Calculated properties

- gadolinium(III) telluride (Gd2Te3) (#62), (100) slab, 11.9 Å slab: r²SCAN calculated bandgap 0.92 eV
- TaWN2 (#36), (110) slab, 8.1 Å slab: r²SCAN calculated bandgap 0.00 eV
- Ru4Rh3Ni (#187), (11-20) slab, 6.7 Å slab: r²SCAN calculated bandgap 0.00 eV
- Nb3C2 (P4/mbm): HSE06 calculated bandgap 0.00 eV
- ordered In0.8Ga0.2Te (#71), (001) slab, 10.8 Å slab: HISS calculated bandgap 0.00 eV
- KCd2Zn2As3 (R-3m), (11-20) surface, 8.4 Å film: PBEsol calculated bandgap 0.56 eV
- Ta3MoAs3P (#8), (010) slab, 6.7 Å slab: HSE06 calculated bandgap 0.00 eV
- ScPtGaAl (Cmc21): HISS calculated bandgap 0.00 eV